First-principles data

Q: What does HSE06 give for an oxygen vacancy in rutile TiO2 (charge +1, spin 1/2, about Cs symmetry, nucleus: Ti with 6 O at 1.99 to 2.05 Å, with the most spin) (remark: hardly checked against measurements for such a metal; the defect's images may have set the spin's place; its structure isn't quite that of the measured centre; the orbital term is left out, and may be large)?
A: The ⁴⁷Ti anisotropic hyperfine coupling b (A∥ = a + 2b) is 12.9 MHz.

Task: estimate the HSE06 result for Ti on Hf's site in monoclinic HfO2 (space group P21/c) (charge -1, spin 1/2, about C1 symmetry, nucleus: Ti with 7 O at 2.03 to 2.32 Å, part of the defect and with the most spin) (remark: transition-metal guests' couplings missed their lab check; the orbital term is left out, and may be large).
Answer: ⁴⁷Ti anisotropic hyperfine coupling b (A∥ = a + 2b) 16.7 MHz